DFT results

| Compound | Symmetry | Method | Volume-normalized absorption cross section of a small nanosphere in water (400–700 nm) [μm²/μm³] | Volume-normalized absorption cross section of a small nanosphere in water (700–1350 nm) [μm²/μm³] |
|---|---|---|---|---|
| La2Rh6P | Fm-3m, #225 | r2SCAN | 14 | 5.9 |